{"formula": "As2Se3 in the amorphous state", "case": "reaction As-Se + NH3 → As-NH2 + H-Se of one molecule with one As-Se bond, single reaction site picked for a low TS: breaking bond 2.46 Å, first shell of attacked As 3 Se, first shell of leaving Se 2 As, angle at leaving atom 91°", "xc": "transition-state theory on r2SCAN+rVV10", "remark": "not checked against measurements; a learned potential made the glass; no tunnelling or back reaction", "log10 of the attempt frequency in s⁻¹ at 25 °C, including the zero-point energy factor": 13.9, "base-10 logarithm of the unimolecular rate constant in s⁻¹ for reaction of the pre-reactive complex at 400 °C": 5.1, "log₁₀ of the pseudo-first-order rate constant per bond in s⁻¹, in equilibrium with gas at 1 bar and 400 °C": 0.3, "log10 of the attempt frequency in s⁻¹ at 400 °C, including the zero-point energy factor": 12.5, "base-10 logarithm of the unimolecular rate constant in s⁻¹ for reaction of the pre-reactive complex at 900 °C": 7.9, "log₁₀ of the pseudo-first-order rate constant per bond in s⁻¹, in equilibrium with gas at 1 bar and 900 °C": 2.5}
{"formula": "WO3 in the amorphous state", "case": "reaction W-O + HCl → W-Cl + H-O of one molecule with one W-O bond, site selected as typical, W–O distance 1.81 Å, first shell of 4 O for the attacked W and 2 W for the leaving O, W–O–W = 124°", "xc": "transition-state theory on r2SCAN+rVV10", "remark": "not checked against measurements; a learned potential made the glass; its cells are open ones, with large voids; the attacked bond doesn't fully break; no tunnelling or back reaction", "log10 of the attempt frequency in s⁻¹ at 25 °C, including the zero-point energy factor": 12.7, "log10 of the attempt frequency in s⁻¹ at 400 °C, including the zero-point energy factor": 12.2, "log10 of the attempt frequency in s⁻¹ at 900 °C, including the zero-point energy factor": 12.0}
{"formula": "SiOₓ glass (x = 1.5, simulated as Si44O66)", "case": "reaction Si-Si + H2 → Si-H + H-Si of one molecule with one Si-Si bond, one 2.36 Å bond taken as a low-TS, low-product site, its attacked Si bound to 2 O and 2 Si and its leaving Si bound to 2 O and 2 Si at 100°, 101° and 108° to the bond", "xc": "transition-state theory on r2SCAN+rVV10", "remark": "not checked against measurements; the glass is a bond-switching model; other bonds change too; the highest of 2 saddles; no tunnelling or back reaction", "log10 of the attempt frequency in s⁻¹ at 900 °C, including the zero-point energy factor": 12.5}
{"formula": "Si42C10O64 model of amorphous silicon oxycarbide containing 9 at.% carbon and no hydrogen", "case": "reaction Si-C + CH3OH → Si-OCH3 + H-C of one molecule with one Si-C bond, one typical bond, r(Si–C) = 1.95 Å, CN(attacked Si) = 2 O + 2 C, CN(leaving C) = 4 Si, θ at C = 96°, 103°, 127° relative to the bond", "xc": "transition-state theory on r2SCAN+rVV10", "remark": "not checked against measurements; the glass is a bond-switching model; no tunnelling or back reaction", "log10 of the attempt frequency in s⁻¹ at 25 °C, including the zero-point energy factor": 12.4, "base-10 logarithm of the unimolecular rate constant in s⁻¹ for reaction of the pre-reactive complex at 400 °C": -7.0, "log₁₀ of the pseudo-first-order rate constant per bond in s⁻¹, in equilibrium with gas at 1 bar and 400 °C": -10.4, "log10 of the attempt frequency in s⁻¹ at 400 °C, including the zero-point energy factor": 11.4, "base-10 logarithm of the unimolecular rate constant in s⁻¹ for reaction of the pre-reactive complex at 900 °C": 0.5, "log₁₀ of the pseudo-first-order rate constant per bond in s⁻¹, in equilibrium with gas at 1 bar and 900 °C": -4.4}
{"formula": "GeS2 in the amorphous state", "case": "reaction Ge-S + HBr → Ge-Br + H-S of one molecule with one Ge-S bond, single reaction site picked for a low TS: breaking bond 2.21 Å, first shell of attacked Ge 4 S, first shell of leaving S 2 Ge, angle at leaving atom 99°", "xc": "transition-state theory on r2SCAN+rVV10", "remark": "not checked against measurements; a learned potential made the glass; the attacked bond doesn't fully break; no tunnelling or back reaction", "log10 of the attempt frequency in s⁻¹ at 900 °C, including the zero-point energy factor": 12.5}
{"formula": "organosilica glass (SiCOH) with Si:CH3 = 3:1 (model composition Si30C10O55H30)", "case": "reaction Si-CH3 + CH3OH → Si-OCH3 + CH4 of one molecule with one Si-CH3 bond, at one typical 1.83 Å bond, attacked Si bonded to O at 1.61, 1.62, 1.64 Å and C at 1.83 Å, leaving C bonded to 3 H and 1 Si at 110°, 111° and 112° to the bond", "xc": "transition-state theory on r2SCAN+rVV10", "remark": "not checked against measurements; the glass is a bond-switching model; no tunnelling or back reaction", "log10 of the attempt frequency in s⁻¹ at 25 °C, including the zero-point energy factor": 15.0, "base-10 logarithm of the unimolecular rate constant in s⁻¹ for reaction of the pre-reactive complex at 400 °C": 0.7, "log₁₀ of the pseudo-first-order rate constant per bond in s⁻¹, in equilibrium with gas at 1 bar and 400 °C": -7.1, "log10 of the attempt frequency in s⁻¹ at 400 °C, including the zero-point energy factor": 13.7, "base-10 logarithm of the unimolecular rate constant in s⁻¹ for reaction of the pre-reactive complex at 900 °C": 5.8, "log₁₀ of the pseudo-first-order rate constant per bond in s⁻¹, in equilibrium with gas at 1 bar and 900 °C": -2.1}
{"formula": "Zn2SiO4 in the amorphous state", "case": "reaction Zn-O + NH3 → Zn-NH2 + H-O of one molecule with one Zn-O bond, single Zn–O bond (2.01 Å) chosen for low TS and product energies, attacked Zn with 4 O neighbours, leaving O with 1 Si and 2 Zn neighbours at angles of 94° and 143° to the bond", "xc": "transition-state theory on r2SCAN+rVV10", "remark": "not checked against measurements; a learned potential made the glass; other bonds change too; includes the molecule's move from another atom, where it may react more easily; leaves out any barrier to the bond's final parting; no tunnelling or back reaction", "log10 of the attempt frequency in s⁻¹ at 25 °C, including the zero-point energy factor": 14.1, "log10 of the attempt frequency in s⁻¹ at 400 °C, including the zero-point energy factor": 13.1, "log10 of the attempt frequency in s⁻¹ at 900 °C, including the zero-point energy factor": 12.9}
{"formula": "Si-rich a-SiN:H with 13 at.% H (Si52N56H16 model)", "case": "reaction Si-H + NH3 → Si-NH2 + H2 of one molecule with one Si-H bond, at one 1.49 Å bond picked for a low product, with the attacked Si bonded to 1 H, 2 N and 1 Si, and the leaving H to 1 Si", "xc": "transition-state theory on r2SCAN+rVV10", "remark": "not checked against measurements; the glass is a bond-switching model; no tunnelling or back reaction", "log10 of the attempt frequency in s⁻¹ at 25 °C, including the zero-point energy factor": 13.9, "base-10 logarithm of the unimolecular rate constant in s⁻¹ for reaction of the pre-reactive complex at 400 °C": 3.8, "log₁₀ of the pseudo-first-order rate constant per bond in s⁻¹, in equilibrium with gas at 1 bar and 400 °C": -0.1, "log10 of the attempt frequency in s⁻¹ at 400 °C, including the zero-point energy factor": 12.8, "base-10 logarithm of the unimolecular rate constant in s⁻¹ for reaction of the pre-reactive complex at 900 °C": 7.3, "log₁₀ of the pseudo-first-order rate constant per bond in s⁻¹, in equilibrium with gas at 1 bar and 900 °C": 2.3}
{"formula": "GeSe in the amorphous state", "case": "reaction Ge-Se + H2O → Ge-OH + H-Se of one molecule with one Ge-Se bond, attack on Ge bonded to 2 Se and 2 Ge, at one 2.43 Å bond chosen for a low-energy TS, the leaving Se linking 2 Ge at 94°", "xc": "transition-state theory on r2SCAN+rVV10", "remark": "not checked against measurements; a learned potential made the glass; the highest of 2 saddles; no tunnelling or back reaction", "log10 of the attempt frequency in s⁻¹ at 25 °C, including the zero-point energy factor": 14.2, "base-10 logarithm of the unimolecular rate constant in s⁻¹ for reaction of the pre-reactive complex at 400 °C": 8.0, "log₁₀ of the pseudo-first-order rate constant per bond in s⁻¹, in equilibrium with gas at 1 bar and 400 °C": 2.1, "log10 of the attempt frequency in s⁻¹ at 400 °C, including the zero-point energy factor": 13.1, "base-10 logarithm of the unimolecular rate constant in s⁻¹ for reaction of the pre-reactive complex at 900 °C": 9.8, "log₁₀ of the pseudo-first-order rate constant per bond in s⁻¹, in equilibrium with gas at 1 bar and 900 °C": 3.4}
{"formula": "amorphous InGaZnO4", "case": "reaction In-O + NH3 → In-NH2 + H-O of one molecule with one In-O bond, at one 2.19 Å bond picked as typical, with the attacked In bonded to 6 O, and the leaving O to 4 In at angles of 108°, 112° and 139° to the bond", "xc": "transition-state theory on r2SCAN+rVV10", "remark": "not checked against measurements; a learned potential made the glass; the attacked bond doesn't fully break; no tunnelling or back reaction", "log10 of the attempt frequency in s⁻¹ at 25 °C, including the zero-point energy factor": 15.0, "log10 of the attempt frequency in s⁻¹ at 400 °C, including the zero-point energy factor": 13.9, "log10 of the attempt frequency in s⁻¹ at 900 °C, including the zero-point energy factor": 13.5}
{"formula": "amorphous SiOCN with 11% H (modelled as Si40O40N18C10H14)", "case": "reaction Si-C + HBr → Si-Br + H-C of one molecule with one Si-C bond, at one 1.86 Å bond picked as typical, with the attacked Si bonded to 2 O, 1 N and 1 C, and the leaving C to 2 H and 2 Si at angles of 109°, 110° and 112° to the bond", "xc": "transition-state theory on r2SCAN+rVV10", "remark": "not checked against measurements; the glass is a bond-switching model; the highest of 2 saddles; a higher saddle may lie on the way; no tunnelling or back reaction", "log10 of the attempt frequency in s⁻¹ at 25 °C, including the zero-point energy factor": 12.7, "base-10 logarithm of the unimolecular rate constant in s⁻¹ for reaction of the pre-reactive complex at 400 °C": -3.0, "log₁₀ of the pseudo-first-order rate constant per bond in s⁻¹, in equilibrium with gas at 1 bar and 400 °C": -5.5, "log10 of the attempt frequency in s⁻¹ at 400 °C, including the zero-point energy factor": 12.3, "base-10 logarithm of the unimolecular rate constant in s⁻¹ for reaction of the pre-reactive complex at 900 °C": 3.4, "log₁₀ of the pseudo-first-order rate constant per bond in s⁻¹, in equilibrium with gas at 1 bar and 900 °C": -0.7}
{"formula": "amorphous carbon-doped silicon oxide (SiCOH) with a methyl/Si molar ratio of unity (represented by Si22C22O33H66)", "case": "reaction Si-CH3 + CH3OH → Si-OCH3 + CH4 of one molecule with one Si-CH3 bond, site selected for a low-lying product state, Si–C distance 1.85 Å, first shell of 3 O and 1 C for the attacked Si, 3 H and 1 Si for the leaving C, Si–C–neighbor angles 111°, 111°, 112°", "xc": "transition-state theory on r2SCAN+rVV10", "remark": "not checked against measurements; the glass is a bond-switching model; no tunnelling or back reaction", "log10 of the attempt frequency in s⁻¹ at 900 °C, including the zero-point energy factor": 12.7}